First-principles data

We ran DFT (PBEsol) on the (11-20) surface of CsSrSbBr6 in P312 (15.2 Å film) (remark: doubtful: the cells may differ in a second way, such as a distortion that only some of them made, so their differences needn't come from the stated change) and found that its calculated lowest direct bandgap is 2.661 eV.

When Pd5PbSb in P4/mmm is calculated with OFR2, the calculated bandgap energy is 0.00 eV.

We ran r2SCAN meta-GGA on substitutional rubidium on the cesium site (next to 2 Cs and 8 I) in tetragonal LaCs3I6 in P42/m, #84 (1 out of 12) and found that its substitutional energy is 0.19 eV.

We ran DFT (PBEsol) on a tetragonal barium aluminum sulfide(100) slab in I422, #97 (t_film = 11.5 Å) and found that its surface formation energy is 0.25 J/m^2.

We ran r2SCAN+rVV10 on tetragonal Mn2Rb3Br7 in I4/mmm, #139 (remark: not the ground state) and found that its largest single-site spin moment (m_max) is 4.604 μB.

When a tetragonal NiLaSrO4(100) slab in I4mm, #107 (t_film = 9.5 Å) is calculated with DFT (PBEsol) (remark: doubtful), the near-E_F spin polarization is -32.21 %.

We ran DFT-LDA on a cubic IrBa2O6(110) slab in Fm-3m, #225 (t_film = 11.4 Å) and found that its work function Φ is 5.59 eV.

When a tetragonal FePdOTe(100) slab in P4/nmm, #129 (t_film = 7.7 Å) is calculated with HSE06 hybrid DFT, the calculated bandgap energy is 0.00 eV.

When a neutral Zn vacancy (site 4 of 4) in CdZn2Te3 in P3m1 (36-atom cell) is calculated with r2SCAN meta-GGA (remark: doubtful: the moment doesn't fit the electron count, so bands are partly filled on this k-mesh), the total spin moment per cell is 0.936 μB and the largest single-site spin moment (m_max) is 0.102 μB.

When Mn substituting for Co (site 1 of 3) in Co7B3 in P63mc (1 in 28) is calculated with r2SCAN meta-GGA, the electronic density of states near the Fermi level (within about 0.4 eV) is 0.634 states/eV per atom, the near-E_F spin polarization is -51.07 %, the total spin moment per cell is 39.23 μB and the largest single-site spin moment (m_max) is 2.908 μB.

We ran r2SCAN meta-GGA on an orthorhombic Pt3Mo(110) slab in Pmmm, #47 (t_film = 4.5 Å) and found that its average distance from each atom to its closest neighbor is 2.627 Å, its slab thickness between the outermost nuclei is 2.283 Å and its minimum atomic pair distance r_min is 2.500 Å.

We ran HSE06 hybrid DFT on substitutional antimony on the silicon site (site 4 of 4) in monoclinic silicon(IV) oxide in C2, #5 (5% Sb doping) and found that its calculated largest spacing between adjacent energy levels near the Fermi level is 3.222 eV, its calculated gap between the highest occupied and lowest unoccupied levels is 2.237 eV, its total spin moment per cell is 1 μB and its largest single-site spin moment (m_max) is 0.371 μB. As measured, undoped SiO2 (amorphous, fused silica) has a band gap of 8.9 eV.